Boltzmann equation in r²SCAN+U predicts that Cr2O3 [R-3c] (temperature: 600) (remark: without scattering by spins) has an average κ_lat (r2SCAN+U, 600 K) of 23.6 W/(m K), a r2SCAN+U BTE phonon thermal conductivity κph in the direction of poorest heat conduction at 600 K of 21.85 W/(m K) and a lattice thermal conductivity anisotropy κ_max/κ_min at 600 K (r2SCAN+U, BTE) of 1.24. Boltzmann equation in r²SCAN+U gives MgAlCrO4 spinel [Imma, No. 74] (temperature: 600) (remark: without scattering by spins) an average κ_lat (r2SCAN+U, 600 K) of 17.5 W/(m K), a r2SCAN+U BTE phonon thermal conductivity κph in the direction of poorest heat conduction at 600 K of 16.40 W/(m K) and a lattice thermal conductivity anisotropy κ_max/κ_min at 600 K (r2SCAN+U, BTE) of 1.11. Boltzmann equation in r²SCAN+U gives BaUO4 [Pbcm, No. 57] (temperature: 600) an average κ_lat (r2SCAN+U, 600 K) of 1.58 W/(m K), a r2SCAN+U BTE phonon thermal conductivity κph in the direction of poorest heat conduction at 600 K of 1.22 W/(m K), a lattice thermal conductivity anisotropy κ_max/κ_min at 600 K (r2SCAN+U, BTE) of 1.52, a mean relative phonon linewidth at 600 K (BTE, r2SCAN+U) of 5.60 % and an off-diagonal share of the phonon thermal conductivity at 600 K in an r2SCAN+U BTE calculation of 29.00 %.